Calculated properties

Crystal  System  Method  Remark  Arrhenius activation energy of the reaction from the adsorbed state at 250 °C [eV]  log10 of the surface reaction rate constant relative to the adsorbed state, k in s⁻¹, T = 250 °C  log10 of the back-reaction rate constant in s⁻¹ at 250 °C  Base-10 logarithm of the reactive sticking coefficient, 250 °C
amorphous SiO2 with 4.1 OH per nm²  reaction O-H* + SiH(NMe2)3 → O-SiH(NMe2)2* + HNMe2 (SiH(NMe2)3 = tris(dimethylamino)silane), 1.45 nm² cell, gas at 10 Pa  transition-state theory on rev-vdW-DF2//r2SCAN+rVV10  this method missed its lab check on sticking probabilities; one patch of a glass that a learned potential made; the slab has a lower form  0.71  5.5  3.6  -3.8